An In atom (bonded to 5 O; 3.38 Å from the defect) at an O vacancy holding one H (charge -1; as H on metal; the missing O was bonded to 2 In and 1 Ga; nearest metals Ga at 2.1 Å, Ga at 2.3 Å, In at 2.6 Å, In at 2.8 Å and In at 3.5 Å) in a-InGaZnO4 was studied in r2SCAN meta-GGA (remark: not checked against measurements; a learned potential made the glass; it may ionize in a larger cell; metals trap two of the electrons, and in HSE06 such forms are almost never as stable as charge +1; without the cell's charged background, about 0.2 eV higher per unit of positive charge; with the core hole its sign may differ), where its initial-state In 1s binding-energy shift (relative to its element's mean in the defect-free film) equals -0.18 eV and its initial-state In 1s binding-energy shift (relative to the same atom without the defect) equals 0.02 eV. Within CCSD(T)//ωB97X-D3(BJ), BrF2⁻ formation by electron attachment to gas-phase BrF3 with loss of a neutral fluorine atom (remark: not checked against measurements) is found to have a thermochemical threshold energy at 0 K of -2.20 eV. Within r2SCAN+rVV10, one HF molecule in amorphous phosphosilicate with a 1:8 phosphorus-to-silicon atom ratio (represented by Si32P4O74) (at one cell's bottleneck, in a ring of 6 Si, 2 P and 8 O atoms, centred 2.18 Å from the nearest atom of the undisturbed glass, closest contact H to O 1.66 Å, at the transition state) (remark: the glass is a bond-switching model) is found to have a harmonic wavenumber of the guest with the glass held still (highest mode) of 3570 cm-1, a harmonic wavenumber of the guest with the glass held still (2nd highest mode) of 870 cm-1, a harmonic wavenumber of the guest with the glass held still (3rd highest mode) of 540 cm-1, a harmonic wavenumber of the guest with the glass held still (4th highest mode) of 230 cm-1 and a harmonic wavenumber of the guest with the glass held still (5th highest mode) of 180 cm-1. the gas-phase reaction CoCp(CO) + Si(OH)(CH3)(OSiH3)2 → CoH(OSi(CH3)(OSiH3)2)Cp(CO) (second reactant: a molecular model of a silanol beside a methyl; surface modeled: a low-k organosilicate) was studied in ωB97X-D3(BJ), where its activation entropy at 298 K and 1 bar (from separated reactants, singlet path) equals -227.8 J/(mol K) and its zero-point contribution to the activation enthalpy (from separated reactants, singlet path) equals -0.9 kJ/mol. Within r2SCAN ΔSCF on r2SCAN+rVV10 geometries, an Al atom (in AlClH2N; bonded to N and Cl, and to 2 O of the surface) of the adsorbed product of the step O-AlCl2* + NH3 → O-AlCl(NH2)* + HCl (earlier: AlCl3 monomer binds at O-H and loses Cl as HCl) on α-cristobalite SiO2(101) with 4.9 single silanols per nm² (coverage 0.61 per nm²) (remark: not checked against measurements; the product may have lower forms) is found to have a core-level Al 2p3/2 binding-energy shift (relative to Al bonded to 3 Cl in gaseous AlCl3) of -2.06 eV, an initial-state part of the Al 2p3/2 shift (relative to Al bonded to 3 Cl in gaseous AlCl3) of -1.57 eV and a final-state (screening) part of the Al 2p3/2 shift (relative to Al bonded to 3 Cl in gaseous AlCl3) of -0.49 eV. RhCl(PF3)* dissociation into RhCl* and PF3* on O-precovered Rh(111) (6.0 O/nm²) (1.01 nm² cell) was studied in rev-vdW-DF2 (remark: this method puts whole depositions too far uphill), where its reaction energy (each species adsorbed separately) equals -0.47 eV. SnS-type monolayer SnS (at +4% strain along the armchair axis with the other axis held, relaxed from a polar start) was studied in r2SCAN+rVV10 (remark: not checked against measurements), where its lattice constant along the armchair axis equals 4.509 Å, its lattice constant along the zigzag axis equals 3.965 Å, its thickness between its outer atomic planes equals 2.92 Å, its polar displacement of the metals along the armchair axis equals 0.523 Å, its in-plane 2D polarization equals 386 pC/m and its effective charge of a metal atom over its polar displacement equals 4.1 e. Within DFT (PBEsol), cleavage through a sheet of Y on Co sites in the (0001) plane of cobalt metal (space group P6_3/mmc) (4.78 Y per nm² or 1 per 4 primitive cells of the plane, neutral cell, cut between atomic planes 1.98 Å apart) is found to have a largest atomic magnetic moment (at a rigid opening of 2.2 Å) of 1.83 μB and a largest atomic magnetic moment (rigidly separated, far apart) of 1.83 μB. a vacuum-separated HfO2 (110) slab containing 6 cation planes and constructed from the tetragonal structure (space group P42/nmc) (indexed on a 3.6 × 3.6 × 5.2 Å cell, with 1 × (O added as a peroxide) on each face per 26 Å² cell) was studied in one-shot HSE06 on r2SCAN+rVV10 orbitals and geometries (remark: not checked against measurements; it may have no barrier to the lower form; only metastable; the k-mesh can miss a band edge), where its electron affinity (from the bulk band edge, mean of both faces) equals 2.37 eV. Within optB88-vdW//rev-vdW-DF2, I atom transfer from adsorbed AlBrI to the Al-terminated Al3Ti(110) surface, leaving AlBr* (remark: this method puts whole depositions too far uphill) is found to have a reaction energy (each species adsorbed separately) of 0.27 eV. Within r2SCAN+rVV10, polar orthorhombic (Pca21) Hf0.25Zr0.75O2 with Ce on 3.12% of the cation sites (stress-free, one quasi-random Zr24Hf7CeO64 cell, uniform polarization reversal with the polar and spacer layers swapping roles) is found to have a mean travel of the anions relative to the cations of 0.569 Å and an effective charge of an anion over its travel of -1.96 e. Within BEEF-vdW on rescaled rev-vdW-DF2 geometries, H diffusion toward the bulk at the Sc-terminated ScSi(010) surface (axes c < a < b, 1.7 H atoms/nm², from its most stable site on the surface to that up to 2.15 Å deep) (remark: not checked against measurements) is found to have an overall barrier (without zero-point energy) of 1.47 eV. gaseous MoOCl3⁻ (anion of: trichlorooxomolybdenum) was studied in ωB97M-V//ωB97X-D3(BJ), where its ground-state spin multiplicity equals 3. an isolated neutral Al–V atom pair (lowest electronic state found, classical scattering by the repulsive part of the potential, V striking Al at rest, by laboratory energy) was studied in scalar-relativistic r2SCAN (remark: not checked against measurements), where its nuclear stopping cross section (at 289 eV) equals 404 eV Å², its nuclear stopping cross section (at 866 eV) equals 685 eV Å², its nuclear stopping cross section (at 2888 eV) equals 1010 eV Å² and its nuclear stopping cross section (at 8664 eV) equals 1360 eV Å². Within CCSD(T)//PBE0-D3(BJ), the gas-phase reaction GaF3(py) → GaF3 + pyridine (py: pyridine) is found to have a bond dissociation enthalpy at 298 K of 171.5 kJ/mol. Within ωB97X-D3(BJ), gaseous Rh(acac)(C4H6)⁺ (doublet, cation of: (acetylacetonato)(butadiene)rhodium) is found to have a Hirshfeld charge on the Rh atom of 0.61 e, a Hirshfeld charge on the acetylacetonato ligand of -0.02 e, a Hirshfeld charge on the butadiene ligand of 0.40 e, a Hirshfeld spin population on the Rh atom of 0.96, a Hirshfeld spin population on the acetylacetonato ligand of 0.04 and a Hirshfeld spin population on the butadiene ligand of 0.00.